ilmenite-type KSbO3 | DFT-r2SCAN | density 4.50 g/cm³ | cohesive energy 4.14 eV/atom
Sr3Pd2Cu (#62) | DFT-r2SCAN | density 5.37 g/cm³ | energy above competing phases 18 meV/atom | cohesive energy 3.35 eV/atom | states at Fermi level 0.52 per eV per atom
Lu2Fe3Al (02-21) surface (#166) | DFT-r2SCAN | work function 3.69 eV
SrBiFeTiO6 (R3) | DFT-r2SCAN | volume 12.4 Å³ per atom
Cu33Ag7 (P1) | DFT-r2SCAN | volume 12.5 Å³ per atom
CaY2O4 (#62) | DFT-r2SCAN | volume 13.8 Å³ per atom
W2FeB2 (#71) | DFT-r2SCAN (remark: the magnetic order is undecided) | largest atomic moment 1.61 μB | magnetisation 0.00 T | size of the spin polarisation at Fermi level 0.00 % | lead of parallel spins over the best other order -2 meV per magnetic atom
SrPd2Al5 (103) surface (#71) | DFT-r2SCAN | work function 3.90 eV
Sc5TiN6 (C2/m) | revTPSS | net moment 0.00 μB per atom
PrNiZn (10-10) surface (#189), non-spin-polarized | DFT-r2SCAN | surface energy 1.19 J/m²
Zn3TeSe2 (Cc), Ge on Se's site | the study of a defect (r²SCAN+rVV10, along one configuration coordinate) | width of the defect's emission band at half its height, at 300 K 0.31 eV | defect's Huang-Rhys factor 15.9
Cd4Te3Se (010) surface (#25) | band alignment in G0W0 (on r²SCAN's bands) | ionisation energy by G0W0 6.32 eV | electron affinity by G0W0 at the most stable face 4.73 eV
Pt2Si (I4/mmm), (101) surface | RPBE | surface energy 1.05 J/m²
SrLaMnNbO6 (Pc) | DFT-r2SCAN | volume 13.2 Å³ per atom
Fe4CoAl2 (10-11) surface (#166) | DFT-r2SCAN | work function 4.05 eV
PrP (100) surface (#225) | r²SCAN+rVV10 | work function 3.87 eV